DFT results

We ran PBEsol on a neutral Se-site vacancy in a sheet of La2SeSTe4 (periodic cell with 32 atoms) (remark: doubtful) and found that its work function is 4.50 eV. When the Mg4Rh2PtAu(10-10) surface (space group R-3m) (thickness t = 6.4 Å) is calculated with BEEF-vdW, the work function is 4.24 eV. We ran r2SCAN on the (110) surface of Hf5Zn3 (space group P4/mmm) (11.3 Å film) and found that its work function is 4.28 eV. We ran LDA on the (101) surface of Hf2Sn (space group I4/mcm) (12.9 Å film) and found that its work function is 3.66 eV. We ran PBEsol on the VCr2(010) surface (space group Cmcm) (thickness t = 6.1 Å) and found that its work function is 4.95 eV. When the FeCoNi3(110) surface (space group Cmcm) (thickness t = 13.8 Å) is calculated with PBEsol, the work function is 4.64 eV. We ran r2SCAN+SOC on the WIr2In(110) surface (space group P4/mmm) (thickness t = 8.1 Å) and found that its work function is 4.69 eV. When the LaCoPdSb2(110) surface (space group P4/nmm) (thickness t = 6.8 Å) is calculated with r2SCAN, the work function is 4.02 eV. When the Co3Cu(110) surface (space group P4/mmm) (thickness t = 8.7 Å) is calculated with HSE06 (remark: doubtful: the cells may be in different spin or electronic states, so their differences needn't come from the stated change), the work function is 4.06 eV. When the (110) surface of CaYPt2 (space group P4/mmm) (9.8 Å film) is calculated with HISS+SOC, the work function is 3.22 eV. We ran BLYP on the (110) surface of ScZrZn2 (space group P4/mmm) (11.5 Å film) and found that its work function is 2.72 eV. When the (110) surface of VO2 (space group Cmcm) (14.0 Å film) is calculated with WC, the work function is 4.18 eV. As measured, VO2 (P21/c) has a work function of 4.81 eV. When the Ir5Co4(100) surface (space group I4/mmm) (thickness t = 7.8 Å) is calculated with SOGGA (remark: not the ground state), the work function is 4.64 eV. When the Co8Ga(001) surface (space group I4/mmm) (thickness t = 5.2 Å) is calculated with HSE06 (remark: doubtful: the cells may be in different spin or electronic states, so their differences needn't come from the stated change), the work function is 4.16 eV. When the TaPd2Cu(110) surface (space group P4/mmm) (thickness t = 6.0 Å) is calculated with rev-vdW-DF2, the work function is 4.81 eV. We ran HSE06 on the VMoC(11-20) surface (space group P3m1) (thickness t = 4.4 Å) and found that its work function is 3.86 eV. We ran r2SCAN on the (110) surface of MnCu2Al Heusler alloy (space group Fm-3m) (4.1 Å film) and found that its work function is 4.38 eV. When the (10-10) surface of NbCoP (space group P-62m) (10.4 Å film) is calculated with r2SCAN, the work function is 3.80 eV. When a (010)-oriented film of Au3In5Sn (around 14 Å thick, {110} surface in the parent cubic setting) is calculated with BEEF-vdW, the work function is 4.34 eV. We ran rVV10 on the UCu2As2(11-20) surface (space group P-3m1) (thickness t = 4.0 Å) and found that its work function is 4.22 eV. We ran HSE12s on the V4Mo(0001) surface (space group R-3m) (thickness t = 17.4 Å) and found that its work function is 3.90 eV. When the (101) surface of Ba4SnP (space group P4/mmm) (18.2 Å film) is calculated with r2SCAN, the work function is 1.69 eV. We ran HSE06 on the (001) surface of Ti2Rh (space group Cmcm) (6.5 Å film) and found that its work function is 4.39 eV. We ran PBEsol on the HfCoAs(010) surface (space group Pnma) (thickness t = 9.4 Å) and found that its work function is 4.29 eV.